Computed values

Formula & Case & Method & Remark & Reaction energy (from the separated reactants to the adsorbed products) [eV] & Reaction energy (from the separated reactants to the separated products) [eV] \\
\hline
wurtzite CoO(0001) with 5.7 bridging OH per nm² (a model of cobalt's native oxide) & reaction Ru(tmm)(CO)3 → C7H5O3Ru* + H* (by C-H scission, and then H2O leaves to the gas; Ru(tmm)(CO)3 = tricarbonyl(trimethylenemethane)ruthenium) at a full inhibitor layer of acetic acid (bound by AcOH + OH* → C2H3O2* + H2O; 5.7 per nm²), less one molecule per cell,, 1.40 nm² cell & r2SCAN+rVV10 & not checked against measurements & 0.27 & 1.13 \\